DFT results

orthorhombic iron(III) niobate (F222) was studied in HSE, where its largest atomic spin magnetic moment equals 4.004 μ_B.

Fe2BiAlO6 (R3) was studied in DFT-LDA, where its largest atomic spin magnetic moment equals 3.482 μ_B.

monoclinic MnMo<sub>2</sub>NaO<sub>8</sub> (C2/c) was studied in PBE+U, where its largest atomic spin magnetic moment equals 3.880 μ_B.

elpasolite F<sub>6</sub>FeNaRb<sub>2</sub> was studied in PBE+U, where its largest atomic spin magnetic moment equals 4.420 μ_B.

Within GGA-PBEsol, NiAs-type manganese selenide (P6<sub>3</sub>/mmc) ((0001) biaxial strain, ε<sub>∥</sub> = +2%, ε<sub>⊥</sub> = 0) is found to have a largest atomic spin magnetic moment of 3.912 μ_B, an E<sub>strain</sub> of 5.308 meV/atom and a half-trace of the in-plane stress tensor (compression negative) of 2.419 GPa.

A nanosheet of nickel chloride (cell parameters taken from ZnCl<sub>2</sub>) was studied in GGA-PBE, where its largest atomic spin magnetic moment equals 1.477 μ_B.

Within PBE+U, NaBaV2O6 (P4/mmm) is found to have a largest atomic spin magnetic moment of 0.710 μ_B.

Within GGA-PBEsol, orthorhombic FeS<sub>4</sub>Sb (Cmmm) is found to have a largest atomic spin magnetic moment of 1.960 μ_B.